Computed values

Compound	Symmetry	Functional	Result
Sr2YPd3Sb4	#115	r²SCAN+rVV10	Sr 4d contribution to N(EF) in states per eV per Sr atom 0.20; Y 4d contribution to N(EF) in states per eV per Y atom 0.57; Pd 4d contribution to N(EF) in states per eV per Pd atom 0.49; Sb 5s contribution to N(EF) in states per eV per Sb atom 0.055; Sb 5p contribution to N(EF) in states per eV per Sb atom 0.53
Ni2AsTe	#187	r²SCAN	Ni 3d contribution to N(EF) in states per eV per Ni atom 0.68; As 4s contribution to N(EF) in states per eV per As atom 0.095; As 4p contribution to N(EF) in states per eV per As atom 0.39; Te 5s contribution to N(EF) in states per eV per Te atom 0.062; Te 5p contribution to N(EF) in states per eV per Te atom 0.43
MgIn9Ga2	#123	r²SCAN	In 5s contribution to N(EF) in states per eV per In atom 0.12; In 5p contribution to N(EF) in states per eV per In atom 0.26; Ga 4s contribution to N(EF) in states per eV per Ga atom 0.11; Ga 4p contribution to N(EF) in states per eV per Ga atom 0.27
HfZr2Ni2AuZn3	#38	r²SCAN	Hf 5d contribution to N(EF) in states per eV per Hf atom 0.81; Zr 4d contribution to N(EF) in states per eV per Zr atom 0.88; Ni 3d contribution to N(EF) in states per eV per Ni atom 0.34; Au 5d contribution to N(EF) in states per eV per Au atom 0.068; Zn 3d contribution to N(EF) in states per eV per Zn atom 0.009
TbNiGa2	Cmcm	r²SCAN	Tb 5d contribution to N(EF) in states per eV per Tb atom 0.55; Ni 3d contribution to N(EF) in states per eV per Ni atom 0.29; Ga 4s contribution to N(EF) in states per eV per Ga atom 0.020; Ga 4p contribution to N(EF) in states per eV per Ga atom 0.25
MoCoRu2	P4/mmm	r²SCAN	Mo 4d contribution to N(EF) in states per eV per Mo atom 0.37; Co 3d contribution to N(EF) in states per eV per Co atom 0.86; Ru 4d contribution to N(EF) in states per eV per Ru atom 0.74
Lu3Pt	#62	r²SCAN	Lu 5d contribution to N(EF) in states per eV per Lu atom 0.96; Lu 4f contribution to N(EF) in states per eV per Lu atom 0.003; Pt 5d contribution to N(EF) in states per eV per Pt atom 0.16
Sn6AsTe3S2	#12	r²SCAN+rVV10	Sn 5s contribution to N(EF) in states per eV per Sn atom 0.14; Sn 5p contribution to N(EF) in states per eV per Sn atom 0.14; As 4s contribution to N(EF) in states per eV per As atom 0.020; As 4p contribution to N(EF) in states per eV per As atom 0.53; Te 5s contribution to N(EF) in states per eV per Te atom 0.017; Te 5p contribution to N(EF) in states per eV per Te atom 0.26